DFT results

formula & symmetry & system & theory & remark & result \\
\hline
AlInS3 & R3c & - & WC & - & orientationally averaged effective hole mass (harmonic average) 0.656 m_e; shear modulus (VRH average) 39.40 GPa; E$_{VRH}$ 102.7 GPa; frequency of the highest optical mode at Γ in the computed cell 375.2 cm⁻¹; formation energy referenced to the R$\bar{3}$c phases of Al$_{2}$S$_{3}$ and In$_{2}$S$_{3}$ 20.45 meV/atom; Poisson's ratio from the Hill-averaged bulk and shear moduli 0.304 \\
tetragonal intermetallic NiIn$_{2}$ (101) surface & I4/mcm & film thickness 6.3 Å & DFT (PBE) & - & surface energy γ 0.7 J m⁻² \\
orthorhombic TaNbAsP & Imm2 & - & DFT (PBEsol) & - & lattice parameter along the a axis 3.362 Å; b-axis length 3.387 Å; c lattice constant 11.47 Å; calculated density 9.659 g/cc; average distance from each atom to its closest neighbor 2.541 Å; shortest interatomic distance d$_{min}$ 2.513 Å \\
CsRbAu2Se2 & - & (010) film, about 11 Å thick (on the ordered crystal's own axes) & DFT (PBE) & - & VBM depth below vacuum 4.0 eV \\
monoclinic WSeS & Cm & - & PBE+D3(BJ) & - & frequency of the highest optical mode at Γ in the computed cell 411.5 cm⁻¹; formation energy referenced to the R3m phases of WS$_{2}$ and WSe$_{2}$ -1.494 meV/atom \\
hexagonal MoN (molybdenum nitride) & P6$_{3}$/mmc & Bi$_\text{Mo}$ defect (site 1 of 2), 1 out of 16 & LAK & doubtful: it includes the strain energy of another functional's geometry & substitutional energy 6.5 eV \\
rhombohedral Mg$_{3}$Ni$_{3}$As$_{4}$ (magnesium nickel arsenide) & R3m & Al$_\text{Mg}$ defect, 1 out of 9 & DFT (PBEsol) & - & substitutional energy 0.7 eV \\
W2MoSi6 & C2/m & - & rev-vdW-DF2 & doubtful: it includes the strain energy of another functional's geometry & ΔE$_{f}$ -0.3 eV per atom \\
tetragonal HfWO$_{4}$ (hafnium tungsten oxide) & I$\bar{4}$m2 & (100) surface, film thickness 8.1 Å & DFT (PBE) & - & average distance from each atom to its closest neighbor 1.962 Å; extent of the slab's atomic coordinates along the surface normal 7.229 Å; shortest interatomic distance d$_{min}$ 1.876 Å \\
Ge4H & - & sheet & DFT (PBEsol) & - & electron affinity (EA) 4.1 eV \\
Heusler ZrCo$_{2}$Sn (110) surface & Fm$\bar{3}$m & film thickness 6.6 Å & DFT (PBEsol) & - & surface energy γ 1.8 J m⁻² \\
rhombohedral Ga$_{2}$PBi (11$\bar{2}$0) surface & R3m & film thickness 4.2 Å & DFT (PBE) & - & surface energy γ 0.2 J m⁻² \\